Calculated properties

Compound & Space group & System & Functional & Remark & Result \\
\hline
non-polar orthorhombic (Pbcn) HfO2 with Lu on 3.12% of the cation sites and Nb on 3.12% of the cation sites & - & stress-free, one quasi-random Hf30LuNbO64 cell & r²SCAN+rVV10 & - & mean Bader charge of Lu 2.23 e; mean Bader charge of Hf 2.74 e; mean Bader charge of Nb 2.91 e; mean Bader charge of O -1.36 e \\
the gas-phase reaction BF3 → BF2 + F & - & - & r²SCAN+rVV10//PBE0-D3(BJ) & not checked against measurements & reaction enthalpy at 298 K 695.8 kJ/mol \\
the gas-phase reaction MoO2Br2 + HOSiH2OSiH2OH → MoO(OSiH2OSiH2OH)(OH)Br2 & - & path: proton relay through the neighboring OH; second reactant: a molecular model of a pair of neighbouring silanols; surface modeled: silica & r²SCAN-D4//ωB97X-D3(BJ) & not checked against measurements; the direct proton transfer may be lower & activation enthalpy at 298 K (from separated reactants, singlet path) 25.4 kJ/mol \\
hexagonal MoTe$_{2}$ & - & substitutional aluminum on the molybdenum site & r²SCAN+rVV10 with HSE06 band edges & this method missed its lab check & highest stable charge 1 e \\
breakdown of Al(CH$_{3}$)Cl already adsorbed on nickel (111) into AlCl* and CH$_{3}$* & - & - & RPBE//rev-vdW-DF2 & - & activation barrier from the adsorbed reactant 0.43 eV \\
non-crystalline TiO$_{2}$ with 4.1 surface OH groups per square nanometer & - & RuO4 adsorbed, 1.46 nm² supercell, gas pressure 10 Pa & transition-state theory on HSE06-D3(BJ)//r²SCAN+rVV10 & not checked against measurements; one patch of a glass that a learned potential made & log10 of the equilibrium fractional coverage by the intact molecule, ignoring reactions (250 °C) -7.2 \\
clean Pt(111) & - & MoO2Cl2 adsorbed on a full inhibitor layer of butanethiol (bound by BuSH → C4H9S* + ½ H2; 5.4 per nm²), surface cell area 1.67 nm² & rev-vdW-DF2//r²SCAN+rVV10 & not checked against measurements & molecular adsorption energy (negative if bound) -0.51 eV \\
tetragonal WSi$_{2}$ & I4/mmm & $\mathrm{Ta_{i}}$ migration & RPBE on r²SCAN geometries & not checked against measurements; may not be converged with the cell's size & solution energy at the highest saddle (against bulk Ta) 9.47 eV \\
the reaction CH3N(CH3)CH2CN(CH2)CH3* → CH3N(CH3)CH2CN(CH)CH3* + H* on Al/Co-terminated CoAl(110) & - & - & r²SCAN+rVV10//rev-vdW-DF2 & the same calculation in rev-vdW-DF2 missed its lab check; the slab's lower magnetic state isn't used & activation barrier from the adsorbed reactant 0.45 eV \\
In-Ga-Zn oxide (amorphous, 1:1:2 metal atomic ratio) & - & In atom (bonded to 5 O at 2.05 to 2.20 Å), non-defective cell, melt-quench realization 1 & r²SCAN & such values missed their lab check, which had only other elements; a learned potential made the glass & quadrupole coupling C_Q of ¹¹⁵In 102 MHz; field-gradient asymmetry η 0.49 \\
α-cristobalite SiO2(101) with 4.9 single silanols per nm² & - & O atom (in C9H17HfN2O3; bonded to C and O) of the adsorbed product of the step O-Hf(C5H5)(NMe2)2* + O3 → O-Hf(NMe2)2(C5H5O3)* (earlier: HfCp(NMe2)3 binds at O-H and loses NMe2 as HNMe2), coverage 0.61 per nm² & r²SCAN on r²SCAN+rVV10 geometries & the product may have lower forms; less sure, as electrons probably drifted into a level that the hole pulls down & Bader charge of O (with the core hole, counting its charge) -0.32 e; adsorbate's gain of Bader electrons with the core hole (which overstates the charge transfer) 0.08 \\
gas-phase reaction TiCl2(OiPr)2 → TiCl2(OiPr) + OiPr & - & - & a collision-limit estimate on ωB97M(2)//PBE0-D3(BJ) & not checked against measurements & log10 of an upper bound on the high-pressure rate constant in s⁻¹ (200 °C) -25.0; log10 of an upper bound on the high-pressure rate constant in s⁻¹ (300 °C) -17.1; log10 of an upper bound on the high-pressure rate constant in s⁻¹ (400 °C) -11.5 \\
amorphous In-Zn oxide (In:Zn = 1:5) & - & O atom (bonded to 1 In and 3 Zn; 2.73 Å from the defect) at interstitial H (charge -1; as a hydroxyl; nearest metals Zn at 2.4 Å, Zn at 2.5 Å, Zn at 2.5 Å, Zn at 2.6 Å and Zn at 2.7 Å) & HSE06 on r²SCAN geometries & such values missed their lab check; a learned potential made the glass; metals trap two of the electrons, and in HSE06 such forms are almost never as stable as charge +1; includes a lasting rearrangement of the glass & quadrupole coupling C_Q of ¹⁷O -1.32 MHz \\
AlN (10-10) surface, NH$_{2}$:Al = 1:1 and H:N = 1:1 in the top layer, NH$_{2}$ on Al and H on N & - & reaction N-H* + AlMe2Cl → N-AlMeCl* + CH4 (first ligand exchange), 0.93 nm² supercell & r²SCAN+rVV10 & - & length of the new Al-N bond in the product 1.81 Å \\
hexagonal Os & P6$_{3}$/mmc & $\mathrm{O_{i}}$ migration, ∥ [001] (fastest axis), P_O$_{2}$ = 1 bar, hypothetical dilute solid solution with no compound formed & PBEsol + harmonic transition-state theory on rescaled r²SCAN geometries and vibrations & the same calculation in r2SCAN missed its lab check on diffusivities; reaching this path from the most stable site may cost more & log10 of the permeability in atoms/(m s) (100 °C) -37.1; log10 of the permeability in atoms/(m s) (400 °C) -12.8; log10 of the permeability in atoms/(m s) (800 °C) -1.5 \\
4H-SiC & P63mc & P on Si's site next to a vacancy of C, 4H polytype, charge +1, on the C site with 4 Si at 1.88 to 1.90 Å and the Si site with 4 C at 1.89 to 1.90 Å, atom: P with 3 C at 1.86 Å, part of the defect & HSE06 ΔSCF on r²SCAN geometries & such values missed their lab check, which had only other elements & core-level P 2p binding-energy shift (relative to P on Si's site at charge +1) -2.03 eV \\
reaction Ti(N(CH3)2)(Cp)* → Ti(Cp)* + N(CH3)2* on Al-terminated γ-TiAl(110) & - & - & optB88-vdW//rev-vdW-DF2 & the same calculation in rev-vdW-DF2 missed its lab check & activation barrier from the adsorbed reactant 0.97 eV \\
wurtzite Al0.75Sc0.25N with Zn on 2.08% of the cation sites and O on 2.08% of the anion sites & - & stress-free, one quasi-random Al35Sc12ZnN47O cell, uniform polarization reversal through the layered hexagonal structure & r²SCAN+rVV10 & not checked against measurements & switching barrier 128.3 meV per formula unit; energy of the reversed state relative to the start, with the dopants left in place 11.1 meV per formula unit \\
reaction CF$_{3}$CH=CHF(g) + e⁻ → CHFCHCF$_{2}$⁺(g) + F⁻(g) + e⁻ & - & parent molecule: (E)-1,3,3,3-tetrafluoropropene & B2GP-PLYP-D3(BJ)//ωB97X-D3(BJ) & not checked against measurements & thermochemical threshold energy at 0 K 9.06 eV \\
carbon-doped oxide (SiCOH) with one CH3 for every three Si (amorphous Si$_{30}$C$_{10}$O$_{55}$H$_{30}$ model) & - & reaction Si-CH3 + NH3 → Si-NH2 + CH4 of one molecule with one Si-CH3 bond, at one 1.84 Å bond picked for a low transition state, with the attacked Si bonded to 3 O and 1 C, and the leaving C to 3 H and 1 Si at angles of 107°, 113° and 114° to the bond, before the molecule comes & r²SCAN+rVV10 & the glass is a bond-switching model & Bader charge of the attacked Si 3.15 e; Bader charge of the leaving C -0.79 e \\
aqueous cleavage of the Si-N bond of Si(NHSiH3)2F-NHSiH3 (a cluster model of silicon nitride) by HO2⁻ (keeping its O-O bond) & - & 3 additional explicit water molecules, 1 M etchant, associative mechanism & r²SCAN-D4/SMD//B3LYP-D4 & this method missed its lab check; the change with temperature is unreliable; ωB97M-V's Si-N barriers are far below those from measured etch rates & log10 of the Eyring rate per bond in s⁻¹ (80 °C, 1 mol/L of etchant) 7.3 \\
tetragonal MoSi$_{2}$ & I4/mmm & C11b, tension ∥ [100], all other σ$_{ij}$ = 0 & r²SCAN & past the first instability in r2SCAN & true tensile stress (at 15% tensile strain) 39.3 GPa; true tensile stress (at 16.4% tensile strain) 40.5 GPa; true tensile stress (at 17.5% tensile strain) 39.7 GPa; true tensile stress (at 18.1% tensile strain) 39.0 GPa; true tensile stress (at 18.8% tensile strain) 37.1 GPa; true tensile stress (at 20% tensile strain) 33.2 GPa \\
reaction chain-C6* → CCCC* + C2* on Al-terminated θ-CuAl2(001) & - & chain-C6: a chain of bare carbon atoms & optB88-vdW//rev-vdW-DF2 & not checked against measurements & reaction energy (each species adsorbed separately) 0.20 eV \\
Si(100)-(2×1), with one H on each dimer atom, carrying the product of Si-H* + MoCl5 → Si-MoCl4* + HCl & - & H2 adsorbed, 1.18 nm² supercell, gas pressure 10 Pa & transition-state theory on rev-vdW-DF2//r²SCAN+rVV10 & not checked against measurements & log10 of the equilibrium fractional coverage by the intact molecule, ignoring reactions (250 °C) -7.1 \\
H-elimination step cyclo[CH(O)CH$_{2}$CH$_{2}$CHCHCH$_{2}$CH$_{2}$CH]* → cyclo[CCH$_{2}$CH$_{2}$CH(O)CHCH$_{2}$CH$_{2}$CH]* + H* on an Rh(111) slab & - & - & optB88-vdW//rev-vdW-DF2 & not checked against measurements & reaction energy (each species adsorbed separately) -0.27 eV \\
hexagonal CdS & P6$_{3}$mc & cubic stacking band of 4 layers on (0001), for the pair of bounding faces & PBEsol on r²SCAN geometries & - & step in an electron's potential energy across the fault (going towards the cation face) -0.136 eV \\
AlMe2Cl adsorbed on a free monolayer of WSe2 & - & coverage 0.66 per nm², intact & HSE06-D3//r²SCAN+rVV10 & not checked against measurements; counts from the monomer, though the vapour can be largely dimers & adsorption energy (negative if bound) -0.90 eV \\
monoclinic ZnGaInO$_{4}$ & P2/m & gallium-nitrogen pair ($\mathrm{Ga_{Zn}}$–$\mathrm{N_{O}}$), Ga and Zn in ordered rows, defect charge 0, O site: O–Ga 1.89–1.90 Å (×2), O–Zn 1.99–2.34 Å (×2) & r²SCAN & - & Bader charge of O (mean over 2 atoms 3.5 Å from the defect's centre) -1.30 e; Bader charge of O (mean over 2 atoms 3.9 Å from the defect's centre) -1.31 e; Bader charge of O (one atom 4.0 Å from the defect's centre) -1.28 e; Bader charge of Zn (one atom 4.1 Å from the defect's centre) 1.33 e; Bader charge of O (mean over 2 atoms 4.5 Å from the defect's centre) -1.30 e \\
hexagonal Sn$_{3}$NiHf$_{5}$ & P6$_{3}$/mcm & cell and coordinates from the r²SCAN meta-GGA & GGA-PBEsol & - & ballistic conductance per area (across the (0001) plane) 0.654 ×10¹⁵ S/m²; ballistic conductance per area (across the (10-10) plane) 0.316 ×10¹⁵ S/m²; ballistic conductance per area (across the (11-20) plane) 0.320 ×10¹⁵ S/m²; ballistic conductance per area (across the (10-11) plane) 0.547 ×10¹⁵ S/m² \\
aqueous half-reaction [Pd(OH)3(H2O)3]⁺ + 2 H⁺ + 2 e⁻ ⇌ [Pd(OH)(H2O)3]⁺ + 2 H2O & - & - & DLPNO-CCSD(T)/CBS//B3LYP-D4 plus ωB97M-V/SMD solvation with no outer waters & the same calculation in ωB97M-V/SMD missed its lab check; the method's mean absolute error on like measurements is 0.29 V & standard reduction potential vs SHE 1.61 V \\
B1 MgO & - & substitutional carbon on the magnesium site, atoms exchanged with reservoirs of the pure elements & r²SCAN with HSE06 band edges & not checked against measurements & formation energy with Fermi level in mid gap 9.16 eV; most stable charge with Fermi level in mid gap 1 e \\
the gas-phase dissociative ionization e⁻ + MoCp2Cl2 → MoCpCl2⁺ + Cp + 2 e⁻ & - & - & ωB97M-V//ωB97X-D3(BJ) & not checked against measurements & thermochemical threshold energy at 0 K 9.89 eV \\